Computed values

La2CoSn (R3m, #160) was studied in PBEsol+SOC, where its density of states within about 0.2 eV of the Fermi level equals 0.960 states/eV per atom.

Within r2SCAN meta-GGA, Co2FeGa (P4/mmm, #123) is found to have a density of states within about 0.2 eV of the Fermi level of 0.423 states/eV per atom, a mean Fermi velocity of 3.759 10⁵ m/s, a spin polarisation near the Fermi level of -9.66 % and a largest spin moment on one atom of 2.998 μB.

MgMn2P2 (P-3m1, #164) was studied in HSEsol, where its density of states within about 0.2 eV of the Fermi level equals 0.089 states/eV per atom, its spin polarisation near the Fermi level equals -15.47 % and its largest spin moment on one atom equals 4.458 μB.

Ca2Ag3 (P-3m1) was studied in GGA-PBEsol, where its density of states within about 0.2 eV of the Fermi level equals 0.524 states/eV per atom, its Drude plasma energy (mean over directions) equals 4.811 eV, its Drude plasma energy (in the basal plane) equals 4.928 eV, its Drude plasma energy (along c) equals 4.569 eV, its resistivity times mean free path, ρλ (mean over directions) equals 14.56 10⁻¹⁶ Ω m² and its resistivity times mean free path, ρλ (in the basal plane) equals 14.36 10⁻¹⁶ Ω m².

Within WC, Al2RuCu (Fm-3m, #225) (on the lattice of Ti2RuCu) is found to have a density of states within about 0.2 eV of the Fermi level of 0.444 states/eV per atom and a mean Fermi velocity of 6.449 10⁵ m/s.

Within DFT-LDA, BaAuInGa2 (Imm2) is found to have a density of states within about 0.2 eV of the Fermi level of 0.399 states/eV per atom.

Within HSE06 hybrid DFT, WRu2Li (Fm-3m, #225) (on the lattice of WRu2Zn) is found to have a density of states within about 0.2 eV of the Fermi level of 0.595 states/eV per atom and a mean Fermi velocity of 4.746 10⁵ m/s.

MoAu (Pmmn, #59) was studied in rSCAN, where its density of states within about 0.2 eV of the Fermi level equals 0.602 states/eV per atom and its mean Fermi velocity equals 4.680 10⁵ m/s.